Computed values

| formula | system | theory | remark | (3+/+) thermodynamic transition level above the valence band edge [eV] | (3+/+) thermodynamic transition level below the conduction band edge [eV] | (−/3−) thermodynamic transition level above the valence band edge [eV] | (−/3−) thermodynamic transition level below the conduction band edge [eV] |
|---|---|---|---|---|---|---|---|
| trigonal yttrium oxyfluoride | As_i center | HSE06 | a lower state may be missing; the guest may have taken a host atom's site; the host's gap may be too narrow; this method missed its lab check | 3.47 | 3.15 | 4.37 | 2.26 |